{"compound": "Al-terminated Al3Ta(110) slab carrying adsorbed Al(N(CH3)2)(CH3O)", "method": "rev-vdW-DF2", "minimum adsorbate–surface Al–Ta distance [angstrom]": 2.61, "nearest-neighbour distance from adsorbate Al to surface Al [angstrom]": 2.66, "minimum adsorbate–surface N–Al distance [angstrom]": 2.14, "minimum adsorbate–surface O–Al distance [angstrom]": 2.02, "d(Al–N) in the adsorbate [angstrom]": 1.94, "d(C–N) in the adsorbate [angstrom]": 1.48}